Computed values

Compound; Space group; Method; Bulk modulus B0 [GPa]
LuAu₅; F4̄3m; SevenNet-0 (machine-learned potential); 119